compound; symmetry; method; remark; excess enthalpy over a mechanical mixture of Cmcm Mg3Ga and Cmcm Cd3Ga [meV/atom]
MgCd2Ga; #63; vdW-DF3-opt1; doubtful: it includes the strain energy of another functional's geometry; -39.76